First-principles data

hexagonal SrP(10-10) on perovskite gadolinium scandate (001) was studied in r2SCAN+rVV10, where its interface dipole equals 0.23 eV.

ZnGa2Se2S2 (space group C2) was studied in DFT (r2SCAN), where its rms displacement at 298 K (Se, a) equals 0.097 Å, its rms displacement at 298 K (Se, b) equals 0.097 Å, its rms displacement at 298 K (Se, c) equals 0.093 Å, its rms displacement at 298 K (S, a) equals 0.091 Å, its rms displacement at 298 K (S, b) equals 0.097 Å and its rms displacement at 298 K (S, c) equals 0.099 Å.

chalcostibite CuS2Sb (space group No. 62) (geometry from r2SCAN plus rVV10 nonlocal correlation) was studied in G0W0 and the Wannier-Mott model, for the lowest exciton, which may be dark or indirect (remark: with the binding by the Wannier–Mott model), where its computed optical gap equals 1.57 eV. Measurements on it find a band gap of 1.5 eV.

intermetallic Ti4NiIr (space group No. 123) was studied in DFT (r2SCAN), where its quadrupole coupling size (Ir) equals 158 MHz and its highest NQR line (Ir) equals 79.2 MHz.

BiScTe3 (bismuth scandium telluride) (space group No. 160) was studied in r2SCAN+rVV10, where its rms displacement along one axis at 0 K (Bi) equals 0.038 Å, its rms displacement along one axis at 0 K (Sc) equals 0.050 Å and its rms displacement along one axis at 0 K (Te) equals 0.040 Å.

Within r2SCAN+rVV10 with HSE06 band edges, hexagonal copper(II) sulfide (0001) on top of hexagonal Al5C3N(0001) (remark: this method failed a lab check: a barrier's change between two metals on one substrate) is found to have an electron barrier of 1.77 eV and a hole barrier of 0.53 eV.

ZrNi2P2 (space group P-3m1) was studied in r2SCAN+SOC, where its orbital moments (spins along a, Ni) equals 0.015 μB.

Within DFT (r2SCAN), intermetallic Ni6RuPt (space group No. 123) is found to have a field gradient Vzz (Pt) of 0.93 ×10²¹ V/m² and a field gradient's asymmetry (Pt) of 0.00.

The 197Au Mössbauer spectrum of intermetallic ZrAuGaSn (space group No. 47) was studied in DFT (r2SCAN), where its quadrupole splitting (Au) equals 1.66 mm/s, its field gradient Vzz (Au) equals 15.6 ×10²¹ V/m² and its field gradient's asymmetry (Au) equals 0.11.

NbI3 (niobium iodide) (space group No. 15) was studied in r2SCAN+rVV10, where its formation energy equals -0.59 eV per atom.

intermetallic ZrNiIr2 (space group No. 123) was studied in DFT (r2SCAN), where its field gradient Vzz (Ir) equals 13.0 ×10²¹ V/m², its field gradient's asymmetry (Ir) equals 0.30, its quadrupole coupling size (Ir) equals 257 MHz and its highest NQR line (Ir) equals 131 MHz.

TaV2B4 (space group Immm) was studied in DFT (r2SCAN), where its least unscreened plasma energy over polarisations equals 4.62 eV and its lowest plasmon equals 23.06 eV.